DFT results

When an O atom (bonded to 1 Ga and 3 Zn; 3.41 Å from the defect) at interstitial H (charge -1; as a hydroxyl; nearest metals Zn at 2.5 Å, Zn at 2.5 Å, Ga at 2.7 Å, In at 2.9 Å and Ga at 3.0 Å) in a-InGaZnO4 is calculated with r2SCAN meta-GGA (remark: such values missed their lab check; a learned potential made the glass; it may ionize in a larger cell; metals trap two of the electrons, and in HSE06 such forms are almost never as stable as charge +1), the ¹⁷O quadrupole coupling constant (C_Q) is -2.13 MHz and the EFG asymmetry parameter η is 0.83.